{"compound": "bare monoclinic HfO2(-111)", "system": "band of the torsion of CH3 bonded to N (the 3rd highest in wavenumber of 3 such; one mode per cell) at the reacting site after the step SiMe2(NMe2)2 → SiMe2(NMe2)* + NMe2*, 1.3 nm² cell", "method": "rev-vdW-DF2", "remark": "such values missed their lab check in r2SCAN+rVV10; the product may have lower forms; less sure, as it couples to atoms that were held", "harmonic wavenumber [cm-1]": 292}
{"compound": "Q³ α-cristobalite SiO2(101) surface (4.9 SiOH nm⁻²)", "system": "band of the O-H stretch of OH bonded to B (one mode per cell) at the reacting site after the step B-O-H* + Hf(NMe2)4 → B-O-Hf(NMe2)3* + HNMe2 (earlier: BCl3 binds at O-H and loses Cl as HCl, then H2O replaces the grafted group's Cl with OH, releasing HCl (twice)), cell area 1.6 nm²", "method": "rev-vdW-DF2", "remark": "such values missed their lab check in r2SCAN+rVV10; the product may have lower forms", "harmonic wavenumber [cm-1]": 3680}
{"compound": "bixbyite In2O3", "space_group": "Ia-3, #206", "system": "complex formed by a tungsten atom occupying an indium lattice site and a nitrogen atom occupying an oxygen lattice site, charge +2, C1 symmetry, local vibrational mode: the 2nd highest of 6, mostly of atoms other than the defect's N", "method": "RPBE at r²SCAN's lattice", "remark": "its lab check passed, but had no case like this", "harmonic wavenumber [cm-1]": 682}
{"compound": "diamond-cubic Ge", "space_group": "Fd-3m", "system": "Bi on Ge's site next to C on Ge's site, at the measured lattice, charge -1, C3v symmetry, local vibrational mode: the 2nd highest of 2", "method": "RPBE", "remark": "the structure may be metastable in r2SCAN; may depend on the cell's size and k-points", "harmonic wavenumber [cm-1]": 323}
{"compound": "bare Mo(110) surface", "system": "band of the up-and-down vibration of H bonded to three Mo (mixed with the in-plane vibration of H bonded to three Mo; one mode per cell) at the reacting site after the step NMe2* → MeN=CH2* + H* (earlier: NMe2 is adsorbed alone), cell area 1.1 nm²", "method": "DFT-PBEsol", "remark": "such values missed their lab check in r2SCAN+rVV10; the product may have lower forms", "harmonic wavenumber [cm-1]": 1235}
{"compound": "silicon (111) surface terminated with one OH group per outermost atom", "system": "band of the O-H stretch of OH bonded to Si (one mode per cell) at the reacting site after the step O-H* + MoO2Cl2 → O-MoO2Cl* + HCl, cell area 1.2 nm²", "method": "DFT-PBEsol", "remark": "an idealized termination; the product may have lower forms", "harmonic wavenumber [cm-1]": 3638}
{"compound": "bare Ru(0001) surface", "system": "band of the rock of CH3 bonded to N (mixed with the antisymmetric N-C stretch of CH3 bonded to N; the 2nd highest in wavenumber of 4 such; 13 modes per cell) at the reacting site after the step Ta(NMe2)5 → Ta(NMe2)4* + NMe2*, cell area 1.0 nm²", "method": "rev-vdW-DF2", "remark": "such values missed their lab check in r2SCAN+rVV10; the product may have lower forms", "harmonic wavenumber (intensity-weighted mean) [cm-1]": 1070}
{"compound": "a-InGaZnO4 surface at a coverage of 6.9 OH/nm²", "system": "band of the Hf-O stretch of O bonded to Hf and In (mixed with the In-O stretch of O bonded to Hf and In; one mode per cell) at the reacting site after the step O-H* + O-HfCl3* → (O)2HfCl2* + HCl (earlier: HfCl4 binds at O-H and loses Cl as HCl), cell area 1.2 nm²", "method": "r²SCAN+rVV10", "remark": "such values missed their lab check in r2SCAN+rVV10; one small patch, and a learned potential made the glass; the product may have lower forms", "harmonic wavenumber [cm-1]": 870, "harmonic wavenumber with D in place of H [cm-1]": 870}
{"compound": "β-Si3N4(0001) with 6.0 NH2 and 6.0 NH per nm²", "system": "band of the rock of CH3 bonded to N (the lower in wavenumber of 2 such; one mode per cell) at the reacting site after the step N-Hf(NH2)(NEtMe)2* + NH3 → N-Hf(NH2)2(NEtMe)* + HNEtMe (earlier: Hf(NEtMe)4 binds at N-H and loses NEtMe as HNEtMe, then NH3 replaces the grafted group's NEtMe with NH2, releasing HNEtMe), 1.5 nm² cell", "method": "r²SCAN+rVV10", "remark": "such values missed their lab check in r2SCAN+rVV10; the product may have lower forms", "harmonic wavenumber [cm-1]": 1111, "harmonic wavenumber with D in place of H [cm-1]": 855}